Simulation summary

Na₁₆Hg₃Te₈ (R3̄m, no. 166)
functional: DFT (r2SCAN)
density: 4.08 g/cm³
energy above competing phases: 33 meV/atom
cohesive energy: 2.34 eV/atom

LaNiSn₂ (131) surface (Cmcm, no. 63)
functional: RPBE
adsorption energy of C by RPBE: 3.44 eV

Ba₂Ca₃Si₂N₆ (P1̄, no. 2)
functional: DD-r2SCANH with spin-orbit coupling
calculated band gap: 3.76 eV

GeNb₂MoS₆ (P6₃22, no. 182)
functional: DFT (r2SCAN)
shear modulus: 52 GPa
Young's modulus: 126 GPa

KRu₂S₂ (I4/mmm, no. 139)
functional: DFT (r2SCAN)
density: 5.23 g/cm³
energy above competing phases: 15 meV/atom
cohesive energy: 4.55 eV/atom
states at Fermi level: 0.26 per eV per atom

Rb2BaSi2Te2O12 (R-3)
functional: r2SCAN+rVV10
volume: 14.2 Å³ per atom

Si₁₅C₁₃O₄ (I4̄m2, no. 119)
functional: r2SCAN+rVV10
volume: 10.1 Å³ per atom

ScZrHgB₃ (P3̄m1, no. 164)
functional: DFT (r2SCAN)
bulk modulus: 141 GPa

ordered Sc₀.₂₅Ga₀.₇₅N (Cm, no. 8)
functional: DFT (r2SCAN)
net magnetic moment: 0.00 μB per atom

Zr₅Si₃C (112̄2) surface (P6₃/mcm, no. 193)
functional: DFT (r2SCAN)
surface energy: 1.94 J/m²

Sr₂SnSiN₄ (P2₁, no. 4)
functional: HSEsol
calculated band gap: 3.70 eV

Be₃CrO₆ (P4̄2₁m, no. 113)
functional: r2SCAN+rVV10
shear modulus: 53 GPa
Young's modulus: 128 GPa

AlP (Pbca, no. 61)
functional: DD-RSH-CAM
calculated excess of the least direct gap over the band gap by DD-RSH-CAM: 0.25 eV

HfPt5Sn2 (I4/mmm)
functional: DFT (r2SCAN)
net magnetic moment: 0.00 μB per atom

delafossite CuAlO₂ (R3̄m, no. 166)
functional: DD-r2SCANH with spin-orbit coupling
calculated band gap: 3.98 eV

Ba₆Mg₂CrTaMo₂O₁₈ (Immm, no. 71)
functional: r2SCAN+U
formation energy: -2.96 eV per atom

NaLaSe₂ (R3̄m, no. 166)
functional: r2SCAN+rVV10
density: 4.74 g/cm³
energy above competing phases: -44 meV/atom
cohesive energy: 4.70 eV/atom

MnHf2N4 (Pnnm)
functional: DFT (r2SCAN)
density: 9.66 g/cm³
energy above competing phases: 102 meV/atom
cohesive energy: 6.33 eV/atom
states at Fermi level: 0.17 per eV per atom

BeWO₄ (F4̄3m, no. 216)
functional: hybrid DFT (HSE06)
calculated least direct gap: 6.62 eV
calculated band gap with spin-orbit coupling: 6.27 eV

Ti₅Nb₄Pt₆B₁₈ (R3̄m, no. 166)
functional: DFT (r2SCAN)
remark: the magnetic order is undecided
net magnetic moment: 0.01 μB per atom

Pd₃B (Pnma, no. 62)
functional: DFT (r2SCAN)
bulk modulus: 192 GPa

Ba₄SrAs₄ (112) surface (Cmce, no. 64)
functional: DFT (r2SCAN)
surface energy: 0.63 J/m²

ScAl₃SiC₄ (P3m1, no. 156)
functional: DFT (r2SCAN)
density: 3.30 g/cm³
energy above competing phases: 62 meV/atom
cohesive energy: 5.93 eV/atom

Na₄Hf₃Ti₉N₁₆ (123̄) surface (Pm, no. 6)
functional: DFT (r2SCAN)
surface energy: 1.17 J/m²

Ti3S7 (P-3)
functional: r2SCAN+rVV10
formation energy: -1.17 eV per atom

ThZnAsN (R-3m), elements: metals
functional: DFT (r2SCAN)
energy of the cheapest swap of two unlike atoms: 4.17 eV

Cr₃SiTe₃ (P6₃/m, no. 176)
functional: DFT (r2SCAN)
density: 5.52 g/cm³
energy above competing phases: 178 meV/atom
cohesive energy: 3.36 eV/atom
states at Fermi level: 0.27 per eV per atom

ordered K₂Te₀.₅Se₀.₅ (P4/mmm, no. 123)
functional: r2SCAN+rVV10
mean surface energy of the equilibrium shape: 0.21 J/m²
share of the equilibrium shape on its main form of face: 100 %
flatness of the equilibrium shape: 1
elongation of the equilibrium shape: 1.01
sphericity of the equilibrium shape: 0.85
formation energy of a 5 nm particle: -1.163 eV per atom

YThHfN₃ (P3m1, no. 156)
functional: DFT (r2SCAN)
bulk modulus: 201 GPa

NaPd₆O₈ (Pm3̄, no. 200)
functional: DFT (r2SCAN)
net magnetic moment: 0.00 μB per atom

Ca₃Ga₂As₂S₂ (R3̄m, no. 166)
functional: DFT (r2SCAN)
volume: 23.0 Å³ per atom

Al₂S₃ (R3̄c, no. 167)
functional: DFT (r2SCAN)
density: 2.89 g/cm³
cohesive energy: 4.42 eV/atom
experiment: density 2.36 g/cm³ (γ); Al2S3 (P61): cohesive energy 4.59 eV per atom (heats of formation)